Calculated properties

Fe3Al4 [C2/m], neutral C interstitial, 42-atom cell by GGA-PBEsol => D(E) averaged from about 0.4 eV below to about 0.4 eV above E_F 0.648 states/eV per atom, degree of spin polarisation around E_F -32.19 %, total magnetic moment per cell 26.47 μB, maximum spin magnetic moment on a single atom 1.947 μB
SrCaAg2 intermetallic [Pmma], Va_Ca⁰ defect, 32-atom cell by GGA-PBEsol => D(E) averaged from about 0.4 eV below to about 0.4 eV above E_F 0.548 states/eV per atom
Sr8AsP5 [I-4], Ca_Sr defect (site 1 of 2), 6.25% Ca by MGGAC => D(E) averaged from about 0.4 eV below to about 0.4 eV above E_F 0.863 states/eV per atom
Y8P3Te4Se [R-3m], Zr_Y defect (next to 3 P and 3 Te), 1 in 16 by HSE => D(E) averaged from about 0.4 eV below to about 0.4 eV above E_F 0.308 states/eV per atom
MoVS3Se [P1], Nb_Mo defect (next to 4 S and 2 Se), 1 in 4 by rVV10 => D(E) averaged from about 0.4 eV below to about 0.4 eV above E_F 0.625 states/eV per atom, degree of spin polarisation around E_F -3.49 %, total magnetic moment per cell 1.388 μB, maximum spin magnetic moment on a single atom 0.435 μB
cubic BaFeO3, Se_O defect, 8.33% Se by r²SCAN => D(E) averaged from about 0.4 eV below to about 0.4 eV above E_F 0.255 states/eV per atom, degree of spin polarisation around E_F 18.07 %, total magnetic moment per cell 16.09 μB, maximum spin magnetic moment on a single atom 3.369 μB
NbO (niobium monoxide) [Pm-3m], Li_Nb defect, 8.33% Li by GGA-PBEsol => D(E) averaged from about 0.4 eV below to about 0.4 eV above E_F 0.368 states/eV per atom
hafnium aluminum germanide (Hf4AlGe7) [C2], Zn_Al defect, 1 in 4 by SOGGA11 => D(E) averaged from about 0.4 eV below to about 0.4 eV above E_F 0.236 states/eV per atom
Mo2IrRh5 intermetallic [Amm2], Mo_Rh⁰ defect (site 2 of 3), 32-atom cell by SOGGA => D(E) averaged from about 0.4 eV below to about 0.4 eV above E_F 0.732 states/eV per atom
InAl5N3P3 [P3m1], Si substituting for N (site 1 of 3), 1 in 12 by TM => D(E) averaged from about 0.4 eV below to about 0.4 eV above E_F 0.053 states/eV per atom
RuNi8 [I4/mmm] by rev-vdW-DF2 => D(E) averaged from about 0.4 eV below to about 0.4 eV above E_F 1.515 states/eV per atom, degree of spin polarisation around E_F -29.70 %, maximum spin magnetic moment on a single atom 1.057 μB
HfBi3 intermetallic [Cmcm] by HISS => D(E) averaged from about 0.4 eV below to about 0.4 eV above E_F 0.427 states/eV per atom